[r2SCAN molecular dynamics] bare Si(100), with buckled dimers (p(2×2)), one impact of a neutral 25 eV H atom, incident along the normal, on a line that passes 1.79 Å from Si at the top and 0.84 Å from Si 1.4 Å below the top, slab at 0 K, depths below the host's highest atom, negative above it (remark: the pseudopotentials make the closest collision's repulsion too low; one trajectory, not a mean): rise in potential energy 0.1 fs into the simulation = -0.13 eV, rise in potential energy 1 fs into the simulation = -0.35 eV, rise in potential energy 1.9 fs into the simulation = -0.73 eV, rise in potential energy 2.8 fs into the simulation = -1.13 eV, rise in potential energy 3.7 fs into the simulation = -1.17 eV, rise in potential energy 4.6 fs into the simulation = 0.95 eV
[r2SCAN molecular dynamics] fluorinated m-HfO₂ (001) with bridging F at 7.6 per nm², recoil ejection of Hf from the surface, kick 50° from the outward normal at a random open azimuth to the Hf atom, which has 4 Hf-O and 2 Hf-F bonds to the surface and lies 1.13 Å below the highest atom, 1.06 nm² cell at 0 K, one trajectory after a recoil of 36.23 eV (remark: may be off, as the trajectory didn't conserve energy well): rise in potential energy 13.06 fs into the simulation = 3.54 eV, rise in potential energy 25.58 fs into the simulation = 6.29 eV, rise in potential energy 39.04 fs into the simulation = 7.27 eV, rise in potential energy 53.55 fs into the simulation = 12.50 eV, rise in potential energy 71.32 fs into the simulation = 14.80 eV, rise in potential energy 92.56 fs into the simulation = 16.89 eV